Computed values

TaC (#225), Be in solid solution, chemical potentials bounded by the elemental phases or spontaneous vacancy formation, competing compounds not considered
functional: RPBE on r2SCAN geometries
remark: the same calculation in r2SCAN missed its lab check
activation energy for C-vacancy-mediated diffusion at equilibrium under Ta-rich conditions, referenced to the most stable site: 2.59 eV
equilibrium activation energy for diffusion by the C vacancy mechanism, relative to its most stable site (C-rich limit): 3.43 eV

clean rutile GeO2(110) slab, ordered monolayer of the carboxylic acid C5H10O2 (R-COOH → RCOO* + H*, R = butyl, H* on a surface anion)
functional: optB88-vdW on rev-vdW-DF2 geometries
remark: this kind of calculation missed its lab check; sensitive to the slab's thickness; at one density or more, protons moved, so the layer isn't quite the equation's product
energetically most favorable coverage on a per-molecule basis (out of 2.8, 3.74 and 4.2): 2.80 molecules/nm²

gas-phase DEA reaction BCl2(NC4H8) + e⁻ → BCl(NC4H8)⁻ + Cl, ligand: pyrrolidino
functional: PBE0-D3(BJ)//ωB97X-D3(BJ)
remark: not checked against measurements
thermodynamic threshold (T = 0 K): 4.76 eV

B4 ZnO, point defect Rh_Zn, charge 0, spin 3/2, about C3v symmetry, nucleus: Rh with 4 O at 2.11 to 2.14 Å, part of the defect and with the most spin
functional: r2SCAN on HSE06 geometries
remark: transition-metal guests' couplings missed their lab check; the orbital term is left out, and may be large
isotropic ¹⁰³Rh hyperfine coupling a: 67.3 MHz
anisotropic ¹⁰³Rh hyperfine constant b (A∥ = a + 2b): 0.81 MHz

Si(OH)3-H Si-H oxidation by H2O2 with HCl, aqueous, stepwise oxidation mechanism, with 3 additional explicit waters, etchant as a preformed complex at 1 M
functional: ωB97M-V/SMD//B3LYP-D4
remark: this method missed its lab check
electronic part (gas phase) of the Gibbs activation barrier at 25 °C: 59.7 kJ/mol
solvation part of ΔG_act (continuum model, T = 25 °C): -0.3 kJ/mol
zero-point vibrational energy (ZPVE) contribution to the Gibbs energy of activation at 25 °C: -0.6 kJ/mol
ΔH_therm contribution to ΔG‡(25 °C): -2.3 kJ/mol
entropy term (-TΔS) of the free energy barrier at 25 °C: 55.3 kJ/mol

MoC (#187), (10-10)-oriented surface, WC-type structure, 17.7 Å slab, relaxed in the 1×1 cell, cut between atomic planes 1.68 Å apart, with C outermost on one side and Mo on the other, on the side cut with Mo outermost, for the outermost C atom
functional: r²SCAN
out-of-plane displacement Δz from the bulk site (positive outward): 0.84 angstrom
displacement parallel to the surface from the ideal bulk site: 1.41 angstrom
q_Bader: -1.31 e
shortest carbon-molybdenum distance: 2.063 angstrom

Ga7AlAs8 (#216), point defect Pb_Ga, ordered-alloy cell, site 4a, As coordination number 4, mean distance to these As atoms 2.46 Å, with elemental reference states as the atomic chemical potentials
functional: rev-vdW-DF2 with HSE06 band edges
remark: not checked against measurements
E_form (E_F at midgap): 1.73 eV
favoured charge state with the Fermi energy at the middle of the band gap: 1 e

amorphous indium gallium zinc oxide with an atomic ratio of In:Ga:Zn = 5:1:6, In atom (with a share of the trapped electrons; neighbours O at 2.08, 2.20, 2.24 and 2.25 Å; nearest metal Zn at 2.71 Å; 2.08 Å from the defect) at an O vacancy (charge 0; the missing O was bonded to 3 In and 1 Zn; nearest metals Zn at 1.6 Å, In at 2.1 Å, In at 2.3 Å, In at 2.8 Å and In at 2.9 Å)
functional: r²SCAN
remark: a learned potential made the glass
change in atomic-sphere s occupancy Δn_s (same atom, with the defect minus without): 0.09

gaseous Mg(NH2)(NHtBu)⁺, doublet, cation of: amido(tert-butylamido)magnesium
functional: ωB97X-D3(BJ)
zero-point energy E_ZP: 4.401 eV

a-SiO2 (4.1 Si-CH3/nm²), N atom (in NO; bonded to O, and to C of the surface) of reacted NO (turned into CH3NO (with CH3 from the slab, on Si)), areal coverage of 0.69 per square nanometer
functional: r2SCAN+rVV10
remark: one small patch, and a learned potential made the glass; other products may be lower
N-O bond distance: 1.39 angstrom
nitrogen–carbon bond distance to the surface: 1.44 angstrom
height above the topmost non-hydrogen atom of the adsorbate-free surface: -0.7 angstrom

SiH3 adsorbed on Si-terminated Mo3Si(110) precovered with 3.7 N(CH3)2 per nm², 1.35 nm² cell
functional: r2SCAN+rVV10//rev-vdW-DF2
remark: the same calculation in rev-vdW-DF2 missed its lab check on clean surfaces; the layer rearranges into a higher form than its reference, and a lower one may exist; the search may have missed a lower arrangement of the layer
formation energy referenced to gas-phase SiH4 and H2: -0.72 eV
ΔE_ads relative to the clean surface (positive = weaker adsorption): 0.59 eV

(2×1)-reconstructed Si(100) surface with each dimer atom capped by one Cl, C atom (in C13H17HfO; bonded to H, 2 C and Hf; one of 8 alike) of reacted Hf(MeCp)2Me(OMe) (split into C13H17ClHfO (with Cl from the slab, with no bond to the surface) and CH3 (on Si)), areal coverage of 0.42 per square nanometer
functional: r2SCAN ΔSCF on r2SCAN+rVV10 geometries
remark: its lab check passed, but had no case like this; other products may be lower
C 1s core-level binding energy (CLBE, from the surface's pre-adsorption vacuum level, aligned to one measured peak): 289.35 eV

initially bare NbN(100) with 5.2 × 10¹⁴ N cm⁻² replaced by O, removal of one surface atom as NbO2(g), surface area of 0.78 nm² per cell
functional: RPBE//r2SCAN+rVV10
remark: not checked against measurements; an upper bound; the slab may be too thin
lowest-energy removal cost among the sites examined, any ligands taken off the surface: 4.96 eV

the gas-phase protolysis PtF6 + (CH3)3CNH2 → Pt((CH3)3CNH)F5 + HF
functional: ωB97X-D3(BJ)
first reactant's reacting Pt–F bond length: 1.82 angstrom
BO_Mayer(Pt–F) of the reacting bond in reactant 1: 0.93
Pt Hirshfeld charge (first reactant): 1.05 e
second reactant's reacting H–N bond length: 1.02 angstrom
H–N Mayer bond order in the second reactant (reacting bond): 0.99

O diffusion along the coincidence interface of Ir(111) with O-terminated α-quartz SiO2(0001), matched at 13:4 surface cells, rotated by 13.9°, SiO2 strained by -0.4% and -0.4%
functional: r²SCAN
remark: this method missed its lab check; an idealized interface; metastable, as the host can rebuild around the defect; may depend on the cell's width
[-101] diffusion activation energy, migration plus any defect formation: 1.51 eV
[1-21] diffusion activation energy, migration plus any defect formation: 1.51 eV
activation energy in the easiest direction minus the bulk value: -1.35 eV
effective boundary activation energy with segregation, Q_gb + E_seg, minus the bulk activation energy (lowest-Q direction): -4.27 eV

In-Zn-O in the amorphous phase (In:Zn at. ratio 2:1), O atom (bonded to 2 In and 1 Zn; 3.20 Å from the defect) at two interstitial H from a split H2 (charge 0; as one H on metal and a hydroxyl; the metals nearest to either H are Zn at 1.7 Å, In at 2.1 Å, In at 2.6 Å, In at 2.8 Å and In at 2.9 Å)
functional: HSE06 on r2SCAN geometries
remark: such values missed their lab check; a learned potential made the glass
¹⁷O QCC (C_Q): 5.79 MHz